First-principles data

Ga1 Hg1 Te5 Tl2 (Imm2, orthorhombic)
functional: r2SCAN+rVV10
volume: 33.1 Å³/atom

NaOH·H₂O (Pc, monoclinic)
functional: rev-vdW-DF2
density: 1.57 g/cm³
expt.: NaOH(H2O) (Pbca): density = 1710 kg/m³, or 1.71 g/cm³

Ba1 F1 Mg1 Sb1 (P4/nmm, tetragonal)
functional: r2SCAN+rVV10
change of the mean refractive index with pressure: 5.91 10⁻³ per GPa
largest stress-optic coefficient: 16.54 per TPa
largest acousto-optic figure of merit for longitudinal sound: 13.79 10⁻¹⁵ s³/kg
largest Brillouin figure n⁷p²/ρv: 137 10⁻⁹ m² s/kg

Hf1 Mg1 Zr1 (P4/nmm, tetragonal)
functional: r²SCAN
density: 7.20 g/cm³
cohesive energy: 4.59 eV/atom
states at Fermi level: 0.889 per eV per atom

antiperovskite Ni₃CdN
functional: GGA-PBEsol
rise of pressure for each kelvin at fixed volume and 300 K by PBEsol: 6.39 MPa/K

scheelite-type LiBiF₄, temperature: 300
functional: Boltzmann equation in r2SCAN
mean lattice thermal conductivity at 300 K by the Boltzmann equation in r2SCAN: 2.07 W/(m K)

I2 In1 Tl1 (Fm3̄m, cubic), carriers: electrons
functional: a calculation of masses (PBEsol's bands fitted to HSE06's, with spin-orbit coupling)
least vertical distance from the electrons' band to the next, near its edge, in HSE06: 0.65 eV
limited density-of-states mass of the electrons in HSE06: 0.26 mₑ

Bi1 O6 Sb1 Ti1 (P3̄1c, trigonal)
functional: r²SCAN
electronic permittivity by r2SCAN: 5.42

BaAuP (P213)
functional: r2SCAN+rVV10, averaged at 300 K
mean hole mass: 0.90 mₑ

3R-MoTe2 (R3m)
functional: r2SCAN+D4, averaged at 300 K
mean hole mass: 1.42 mₑ

Be4 Ni2 Ti1 (I4/mmm, tetragonal)
functional: a learned potential, which relaxed it where DFT didn't
volume, as a learned potential alone relaxes it: 9.83 Å³ per atom
formation energy, as a learned potential alone relaxes it: -0.251 eV per atom
energy above rivals, as a learned potential alone relaxes it: 123 meV per atom

ThCuSi (P63/mmc)
functional: r²SCAN
net magnetic moment: 0.16 μB/atom